Computed values

Formula	Symmetry	Method	Calculated density [g/cm^3]	Energy above the convex hull of competing phases [meV per atom]	Fermi-level density of states [per eV per atom]
NaCo₃O₆	C2/m, monoclinic	DFT (PBEsol)	4.37	-4	0.75